Within ωB97X-D3(BJ), gaseous OsI3⁻ (quintet, anion of: osmium triiodide) is found to have a harmonic wavenumber of normal mode 1 of 6 in order of increasing frequency of 31 cm-1, a harmonic wavenumber of normal mode 2 of 6 in order of increasing frequency of 32 cm-1, a harmonic wavenumber of normal mode 3 of 6 in order of increasing frequency of 51 cm-1, a harmonic wavenumber of normal mode 4 of 6 in order of increasing frequency of 154 cm-1, a harmonic wavenumber of normal mode 5 of 6 in order of increasing frequency of 194 cm-1 and a harmonic wavenumber of normal mode 6 of 6 in order of increasing frequency of 194 cm-1.
Within r2SCAN+rVV10, the band of the Si-H stretch of SiH bonded to three Si (one mode per cell) at the reacting site before the step O-H* + HfCl4 → O-HfCl3* + HCl on Si(100)-(2×1) with 0.5 ML OH and 0.5 ML H (one of each on every dimer, OH all on one side of the row) (cell area 1.2 nm²) is found to have a harmonic vibrational frequency of 2149 cm-1, an anharmonic frequency (Morse estimate) of 2067 cm-1 and a harmonic frequency of the deuterated isotopologue (D replacing H) of 1545 cm-1.
An aluminum substitutional on silicon paired with a hydrogen interstitial defect in low quartz (SiO2) (charge 0, C1 symmetry, local vibrational mode: the only one, mainly a stretch of O-H) was studied in HSE06 at r2SCAN's lattice, where its harmonic frequency equals 3583 cm-1.
The band of the N-H stretch of hydrogen-bonded NH2 bonded to Mo and Si (one mode per cell) at the reacting site after the step Mo(CO)6 → Mo(CO)5* + CO on (0001) surface of β-Si3N4 bearing 6.0 NH2 and 6.0 NH per square nanometer (cell area 1.5 nm²) was studied in r2SCAN+rVV10 (remark: such values missed their lab check in r2SCAN+rVV10; the product may have lower forms), where its harmonic vibrational frequency equals 3323 cm-1 and its harmonic frequency of the deuterated isotopologue (D replacing H) equals 2413 cm-1.
A fluorine substitutional on oxygen paired with a hydrogen interstitial defect in o-HfO2 [Pca21] (charge 0, at a 3-fold site of O, C1 symmetry, local vibrational mode: the 3rd highest of 3) was studied in RPBE at r2SCAN's lattice, where its harmonic frequency equals 1045 cm-1.
A magnesium substitutional on silicon paired with a magnesium substitutional on silicon in 4H-SiC [P63mc] (4H polytype, charge -1, C1 but nearly Cs symmetry, local vibrational mode: the highest of 3, mostly of atoms other than the defect's Mg, in a phonon gap) was studied in r2SCAN meta-GGA (remark: its lab check passed, but had no case like this; the ground state's spin is unsure; a nearby empty level may soften the modes too much), where its harmonic frequency equals 708 cm-1, its vibrational frequency in the harmonic approximation with magnesium-26 rather than magnesium-24 in the defect center equals 706 cm-1 and its harmonic frequency with ¹³C replacing one ¹²C atom 2.06 Å from the defect's Mg equals 690 cm-1.
Within RPBE at r2SCAN's lattice, a boron substitutional on gallium paired with a missing gallium atom in zinc-blende GaAs [F-43m] (charge -3, Cs symmetry, local vibrational mode: the highest of 3) is found to have a harmonic wavenumber for a supercell of 64 lattice sites with single-k-point sampling of 550 cm-1.
The band of the antisymmetric C-H stretch of CH3 bonded to Si (the lower in wavenumber of 2 such; 2 modes per cell) at the reacting site after the step SiMe3(NMe2) → SiMe3* + NMe2* on (0001)-oriented α-Al2O3 with a bare surface (cell area 1.4 nm²) was studied in r2SCAN+rVV10 (remark: such values missed their lab check in r2SCAN+rVV10; the product may have lower forms), where its intensity-weighted average harmonic wavenumber equals 3088 cm-1, its anharmonic frequency (Morse estimate) equals 2961 cm-1 and its harmonic frequency of the deuterated isotopologue (D replacing H) equals 2283 cm-1.
Within r2SCAN+rVV10, the band of the In-O stretch of OH bonded to Hf and In (mixed with the skeletal bend at Hf bonded to three Cl and two O; skeletal bend at OH bonded to three In; one mode per cell) at the reacting site after the step O-H* + HfCl4 → O-HfCl3* + HCl on (111)-oriented bixbyite In2O3 with a hydroxylated surface (bridging OH: 3.4 nm⁻²) (cell area 1.8 nm²) (remark: such values missed their lab check in r2SCAN+rVV10; the product may have lower forms; less sure, as it couples to atoms that were held) is found to have a harmonic vibrational frequency of 393 cm-1 and a harmonic frequency of the deuterated isotopologue (D replacing H) of 384 cm-1.
gaseous TiCl2I⁻ (triplet, anion of: dichloroiodotitanium) was studied in ωB97X-D3(BJ), where its harmonic wavenumber of normal mode 1 of 6 in order of increasing frequency equals 57 cm-1, its harmonic wavenumber of normal mode 2 of 6 in order of increasing frequency equals 73 cm-1, its harmonic wavenumber of normal mode 3 of 6 in order of increasing frequency equals 90 cm-1, its harmonic wavenumber of normal mode 4 of 6 in order of increasing frequency equals 207 cm-1, its harmonic wavenumber of normal mode 5 of 6 in order of increasing frequency equals 331 cm-1 and its harmonic wavenumber of normal mode 6 of 6 in order of increasing frequency equals 393 cm-1.
Within ωB97X-D3(BJ), gaseous WO2⁺ (doublet, cation of: tungsten dioxide) is found to have a harmonic wavenumber of normal mode 1 of 3 in order of increasing frequency of 403 cm-1, a harmonic wavenumber of normal mode 2 of 3 in order of increasing frequency of 1082 cm-1 and a harmonic wavenumber of normal mode 3 of 3 in order of increasing frequency of 1147 cm-1.
gaseous Mo(CO)⁻ (quartet, anion of: carbonylmolybdenum) was studied in ωB97X-D3(BJ) (remark: a ground state's spin is unsure), where its harmonic wavenumber of normal mode 1 of 4 in order of increasing frequency equals 351 cm-1, its harmonic wavenumber of normal mode 2 of 4 in order of increasing frequency equals 352 cm-1, its harmonic wavenumber of normal mode 3 of 4 in order of increasing frequency equals 476 cm-1 and its harmonic wavenumber of normal mode 4 of 4 in order of increasing frequency equals 1854 cm-1.